Crystal	Functional	Remark	Conduction band step from the first layer to the second layer [eV]
GaSb/MgS1−xTex (x = 0.5) heterojunction on GaSb(110)	HSE06+SOC	this method failed a lab check: barrier for electrons	0.469